First-principles data

ordered Sn0.5Ge0.5 [P63/mmc, no. 194]
functional: LDA
DOS near EF (about ±0.2 eV): 0.538 states/eV per atom
E − E(P3m1): 81.96 meV/atom

WPF [P-6m2, no. 187], at 3 GPa
functional: PBE+D3(BJ)
DOS near EF (about ±0.2 eV): 0.863 states/eV per atom

cadmium tin sulfide CdSnS2 [P4mm, no. 99]
functional: rev-vdW-DF2
remark: doubtful
DOS near EF (about ±0.2 eV): 0.132 states/eV per atom

intermetallic Fe5Ni3 [Cmmm, no. 65]
functional: PBE
DOS near EF (about ±0.2 eV): 0.812 states/eV per atom
spin polarization near the Fermi level: -53.35 %
maximum local spin moment: 2.679 μ_B

niobium tin sulfide NbSnS4, 2D form
functional: PBEsol
DOS near EF (about ±0.2 eV): 0.417 states/eV per atom

MnCo4Ni3 [P-4m2], +2% uniaxial strain along [001]
functional: PBE
DOS near EF (about ±0.2 eV): 0.941 states/eV per atom
spin polarization near the Fermi level: -37.98 %
maximum local spin moment: 3.032 μ_B

nickel manganese germanide Ni4MnGe3 [I4/mmm, no. 139], on the lattice of Ni4MnCu3
functional: PBE
DOS near EF (about ±0.2 eV): 0.834 states/eV per atom
spin polarization near the Fermi level: -27.85 %
maximum local spin moment: 2.665 μ_B

intermetallic Fe2Co4InPb [R-3m, no. 166]
functional: PBEsol
remark: doubtful
DOS near EF (about ±0.2 eV): 0.328 states/eV per atom
spin polarization near the Fermi level: 16.69 %

intermetallic AuAg2In [P-6m2, no. 187]
functional: PBE
DOS near EF (about ±0.2 eV): 0.266 states/eV per atom

hexagonal MoP
functional: WC
DOS near EF (about ±0.2 eV): 0.407 states/eV per atom
average band velocity magnitude at EF: 6.008 10⁵ m/s

KGaCuAs2 [P-4m2]
functional: MS2
remark: doubtful
DOS near EF (about ±0.2 eV): 0.188 states/eV per atom

iron platinum antimonide FePtSb [P-62m, no. 189]
functional: LAK
DOS near EF (about ±0.2 eV): 0.519 states/eV per atom
spin polarization near the Fermi level: -36.23 %
maximum local spin moment: 3.081 μ_B